Calculated properties

We ran DFT-HSE06 on the complex formed by a carbon-for-nitrogen substitution and an oxygen-for-nitrogen substitution in zincblende BN (charge +1, spin 1/2, about C1 symmetry, nucleus: B with 3 N at 1.53 to 1.54 Å and 1 C at 1.72 Å, 1.72 Å from the atom with the most spin) (remark: in a test radical the isotropic part was over 25% off the all-electron value) and found that its ¹¹B Fermi contact term A_iso is 21.2 MHz and its dipolar hyperfine coupling T of ¹¹B (A∥ = a_iso + 2T) is 15.9 MHz.